Computed values

| Compound | Case | Theory | Silicon-bromine distance in the transition-state geometry, for the bond that forms [angstrom] | Si-Si distance at the transition state, a bond that the reaction breaks [angstrom] | Lower-bound estimate of the imaginary harmonic frequency at the transition state [cm⁻¹] |
|---|---|---|---|---|---|
| H-terminated Si(111) with one H per top-layer Si atom | etch step (*Si)SiBr3 + Br(g) → *Si• + SiBr4(g) (Br• breaking the last Si-Si back bond; once the site has reacted with 2 HBr), 1.15 nm² surface cell | r2SCAN+rVV10 | 2.92 | 2.57 | 220 |